r2SCAN+U predicts that trigonal UK3Ge2O8 [P-3m1] has an average net Bader charge per K atom of 0.86 e, an average net Bader charge per U atom of 2.90 e, an average net Bader charge per Ge atom of 2.41 e and an average net Bader charge per O atom of -1.29 e.
r²SCAN predicts that hexagonal Al6Ga3Co2Ba [P6/mmm] has an average net Bader charge per Ba atom of 1.18 e, an average net Bader charge per Co atom of -2.60 e, an average net Bader charge per Ga atom of -0.31 e and an average net Bader charge per Al atom of 0.83 e.
r²SCAN gives trigonal Pt2MgBaSi2 [P-3m1] an average net Bader charge per Ba atom of 1.31 e, an average net Bader charge per Mg atom of 1.64 e, an average net Bader charge per Pt atom of -1.78 e and an average net Bader charge per Si atom of 0.30 e.
r²SCAN predicts that HfPd3 [R-3m] has an average net Bader charge per Hf atom of 1.85 e and an average net Bader charge per Pd atom of -0.62 e.
r²SCAN predicts that monoclinic SnIn4Mg3 [C2/m] has an average net Bader charge per Mg atom of 1.42 e, an average net Bader charge per In atom of -0.82 e and an average net Bader charge per Sn atom of -0.98 e.
r2SCAN+rVV10 predicts that BaAg2Se2 [Pnma] has an average net Bader charge per Ag atom of 0.21 e, an average net Bader charge per Ba atom of 1.45 e and an average net Bader charge per Se atom of -0.93 e.
r2SCAN+rVV10 gives La5InTe8 [I-4] an average net Bader charge per La atom of 1.71 e, an average net Bader charge per In atom of 0.53 e and an average net Bader charge per Te atom of -1.13 e.
r²SCAN predicts that orthorhombic LaSr2Si4 [Immm] has an average net Bader charge per Sr atom of 1.24 e, an average net Bader charge per La atom of 1.37 e and an average net Bader charge per Si atom of -0.96 e.
r²SCAN predicts that Cu2FeSe4 [Imma] has an average net Bader charge per Cu atom of 0.52 e, an average net Bader charge per Fe atom of 1.02 e and an average net Bader charge per Se atom of -0.51 e.
r²SCAN predicts that MgAg2Zn2Ga2 [C2/m] has an average net Bader charge per Mg atom of 1.57 e, an average net Bader charge per Ag atom of -0.50 e, an average net Bader charge per Zn atom of 0.12 e and an average net Bader charge per Ga atom of -0.41 e.
r²SCAN gives Ag4Au2Sn [C2/m] an average net Bader charge per Ag atom of 0.08 e, an average net Bader charge per Au atom of -0.42 e and an average net Bader charge per Sn atom of 0.51 e.
r2SCAN+rVV10 predicts that trigonal PbSr2Cs3Br9 [P-3m1] has an average net Bader charge per Cs atom of 0.89 e, an average net Bader charge per Sr atom of 1.56 e, an average net Bader charge per Pb atom of 1.22 e and an average net Bader charge per Br atom of -0.78 e.
r²SCAN predicts that TiCoZn [Cmcm] has an average net Bader charge per Ti atom of 1.34 e, an average net Bader charge per Co atom of -1.11 e and an average net Bader charge per Zn atom of -0.24 e.
r²SCAN predicts that orthorhombic Cu3Zr3Hf2 [Immm] has an average net Bader charge per Hf atom of 0.17 e, an average net Bader charge per Zr atom of 1.18 e and an average net Bader charge per Cu atom of -1.29 e.
r2SCAN+rVV10 gives SrY6OsBr12 [R-3] an average net Bader charge per Sr atom of 1.58 e, an average net Bader charge per Y atom of 1.79 e, an average net Bader charge per Os atom of -3.06 e and an average net Bader charge per Br atom of -0.77 e.
r²SCAN predicts that monoclinic NaRb5F6 [C2/m] has an average net Bader charge per Rb atom of 0.88 e, an average net Bader charge per Na atom of 0.91 e and an average net Bader charge per F atom of -0.88 e.